Calculated properties

Crystal & Symmetry & System & Method & Remark & Result \\
\hline
In$_{2}$Pd$_{3}$Ag$_{3}$Au$_{2}$ & Pm & - & PBE & - & average DOS within approximately ±0.4 eV of the Fermi level 0.322 states/eV per atom \\
MoSi2-type Pd$_{2}$Hf & - & with +2.4% equibiaxial strain applied parallel to (001) & PBEsol & - & average DOS within approximately ±0.4 eV of the Fermi level 0.555 states/eV per atom \\
Ti$_{2}$Zr & P6/mmm & Y$_{Zr}$ center, with 8.33% yttrium & PBEsol & - & average DOS within approximately ±0.4 eV of the Fermi level 1.133 states/eV per atom \\
TaW3GeSi7 & Cm & - & r2SCAN+SOC & - & average DOS within approximately ±0.4 eV of the Fermi level 0.203 states/eV per atom \\
Ni$_{2}$Co$_{3}$Si$_{10}$ & C2/m & - & PBE & - & average DOS within approximately ±0.4 eV of the Fermi level 0.225 states/eV per atom \\
SnReS4 & P-6m2 & Br substituting for S (next to 3 Re), 1 in 16 & PBE+D3(BJ) & - & average DOS within approximately ±0.4 eV of the Fermi level 0.472 states/eV per atom \\
NbSi$_{3}$C$_{4}$ & P3m1 & neutral V$_{C}$ center (site 1 of 4), 32 atoms/cell & PBEsol & - & average DOS within approximately ±0.4 eV of the Fermi level 0.304 states/eV per atom \\
Pt3Pd3GeSi2 & P31m & neutral Si-on-Pd antisite, 27-atom cell & optB88-vdW & - & average DOS within approximately ±0.4 eV of the Fermi level 0.300 states/eV per atom \\
NbTa$_{2}$C$_{3}$ & C2/m & Ti$_{Nb}$ center, 1 in every 5 substituted & rSCAN & - & average DOS within approximately ±0.4 eV of the Fermi level 0.315 states/eV per atom \\
Ge$_{2}$SbGaTe$_{5}$ & P3m1 & neutral V$_{Te}$ center (next to 6 Ge), 36 atoms/cell & LDA & - & average DOS within approximately ±0.4 eV of the Fermi level 0.331 states/eV per atom \\
TaW3S6Te2 & P3m1 & Sb substituting for Te (9-fold site), 1 in 6 & r2SCAN+D3(BJ) & - & average DOS within approximately ±0.4 eV of the Fermi level 0.174 states/eV per atom \\
SnGeSb2 & R3m & - & revTPSS & doubtful & average DOS within approximately ±0.4 eV of the Fermi level 0.335 states/eV per atom \\
Pb$_{4}$Au & Ccce & - & PBE+D3(BJ) & - & average DOS within approximately ±0.4 eV of the Fermi level 0.465 states/eV per atom \\
Mo$_{2}$WNbS$_{8}$ & Pmm2 & vanadium-for-Mo substitution (site 1 of 2), 1 in every 4 substituted & revPBE & doubtful & average DOS within approximately ±0.4 eV of the Fermi level 0.310 states/eV per atom \\
ordered RuBr$_{1.5}$I$_{1.5}$ & Amm2 & Se$_{I}$ center (site 2 of 2), 1 in every 12 substituted & PBE+D3(BJ) & - & average DOS within approximately ±0.4 eV of the Fermi level 0.684 states/eV per atom \\
ordered Si$_{2.5}$Ge$_{0.5}$C$_{2}$ & Cm & neutral Ge$_{Si}$ center (next to 3 C), 30 atoms/cell & LDA & - & average DOS within approximately ±0.4 eV of the Fermi level 0.084 states/eV per atom \\
Sn$_{3}$Na & Pm-3m & - & revTPSS & - & average DOS within approximately ±0.4 eV of the Fermi level 0.453 states/eV per atom \\
ordered W$_{0.25}$Mo$_{0.75}$N & P-3m1 & Bi$_{Mo}$ center (site 1 of 2), with 8.33% bismuth & PBE & - & average DOS within approximately ±0.4 eV of the Fermi level 0.410 states/eV per atom \\
In$_{2}$AgNa$_{3}$ & Fd-3m & neutral In$_{i}$ center, 24 atoms/cell & PBEsol & - & average DOS within approximately ±0.4 eV of the Fermi level 0.345 states/eV per atom \\
Ti2CN & Pmmm & Zr substituting for Ti (next to 6 N), 16.7% Zr & PBEsol & - & average DOS within approximately ±0.4 eV of the Fermi level 0.298 states/eV per atom \\
CoCu2Al & R-3m & neutral Cu vacancy, 36-atom cell & PBEsol & - & average DOS within approximately ±0.4 eV of the Fermi level 0.698 states/eV per atom; DOS spin polarization near E$_{F}$ -46.94 %; total spin moment per cell 14.57 μ_B; largest local magnetic moment (spin contribution) 1.703 μ_B \\
NbTaN & P31m & - & PBEsol & - & average DOS within approximately ±0.4 eV of the Fermi level 0.392 states/eV per atom; Voigt–Reuss–Hill shear modulus 148.5 GPa; VRH Young's modulus 380.8 GPa; elastic stiffness coefficient c$_{11}$ 477.3 GPa; elastic stiffness coefficient c$_{12}$ 178.1 GPa; elastic stiffness coefficient c$_{13}$ 209.6 GPa \\
Sn$_{2}$Li$_{5}$ & R-3m & neutral V$_{Li}$ center (next to 4 Li and 4 Sn), 28 atoms/cell & r2SCAN & - & average DOS within approximately ±0.4 eV of the Fermi level 0.172 states/eV per atom \\
WZrN$_{2}$ & P-6m2 & As$_{N}$ center (next to 3 W and 2 Zr), 1 in every 16 substituted & RPBE & - & average DOS within approximately ±0.4 eV of the Fermi level 0.435 states/eV per atom \\
PtBaP & P2$_{1}$3 & K$_{Ba}$ center, with 25% potassium & MS2 & doubtful: the average over energy may be far from the value at the Fermi level itself, and can even change the other way & average DOS within approximately ±0.4 eV of the Fermi level 0.376 states/eV per atom \\
HfCoGa & P-62m & - & LDA & - & average DOS within approximately ±0.4 eV of the Fermi level 0.667 states/eV per atom \\
Cu4InAu3Sn4 & P4mm & - & PBE & - & average DOS within approximately ±0.4 eV of the Fermi level 0.338 states/eV per atom \\
AlTi$_{3}$N$_{4}$ & P-43m & neutral Ti$_{Al}$ center, 32 atoms/cell & PBEsol & - & average DOS within approximately ±0.4 eV of the Fermi level 0.474 states/eV per atom \\
Zr$_{2}$HfN$_{3}$ & P2/m & neutral N$_{i}$ center, 24 atoms/cell & PBE & - & average DOS within approximately ±0.4 eV of the Fermi level 0.268 states/eV per atom \\
MnP-type platinum silicide & - & neutral V$_{Si}$ center, 32 atoms/cell & PBEsol & - & average DOS within approximately ±0.4 eV of the Fermi level 0.232 states/eV per atom \\
Al$_{2}$RuB$_{6}$ & R-3m & neutral B$_{Al}$ center, 36 atoms/cell & r2SCAN & - & average DOS within approximately ±0.4 eV of the Fermi level 0.198 states/eV per atom \\
WVS2Te2 & P3m1 & - & PBE+D3(BJ) & - & average DOS within approximately ±0.4 eV of the Fermi level 0.336 states/eV per atom; DOS spin polarization near E$_{F}$ -26.36 %; largest local magnetic moment (spin contribution) 0.679 μ_B \\